RPBE on r2SCAN+rVV10 geometries gives a polar Pca2_1 Hf0.5Zr0.5O2(001) slab between the Ti faces of two TiN(111) electrodes shorted together (ordered-alloy film 8 cation planes thick, rock-salt TiN strained to match it, abrupt single-domain model, polarization from the cubic fluorite reference, top interface with Al taking the metal sites of the electrode's first plane, P pointing away from the top interface) (remark: not checked against measurements; the film became distorted at an interface; the reference film became distorted at an interface) a change of the top interface's conduction-band barrier relative to the unmodified interface of -0.11 eV.